Simulation summary

We ran DFT (r2SCAN) on a C_Ga center in zinc-blende gallium(III) antimonide (F-43m) (q = +1) and found that its radial distance R of the 4 nearest Sb atoms from C is 2.32 Å and its longitudinal force constant Φ_L(C–Sb) for the 4 Sb atoms nearest to C is 3.9 eV/Å².